Calculated properties

Within MACE-MPA-0 (machine-learned potential), PdPt$_6$Ti (No. 123) (-1% biaxial strain in the (001) plane) (remark: without LO-TO splitting) is found to have a highest optical phonon frequency at Γ of 195 cm^-1.
Within DFT-LDA, Fe$_2$La$_2$Si$_2$C (No. 12) is found to have a mean density of states in a window of roughly ±0.4 eV centred on E$_F$ of 0.558 states/eV per atom.
ilmenite CdSnO3 (R-3) (+1.2% biaxial strain in the (10-10) plane) was studied in DFT (PBEsol) (remark: doubtful), where its static dielectric constant ε$_0$ equals 13.3.
ordered AgGaS$_{0.5}$Te$_{1.5}$ (No. 156) was studied in rVV10, where its volumetric mass density equals 5.608 g/cm3, its average nearest-neighbour interatomic distance equals 2.624 Å, its a-axis lattice constant equals 4.111 Å, its lattice parameter c equals 15.58 Å and its average of the 4 shortest interatomic distances from the Ag site equals 2.712 Å.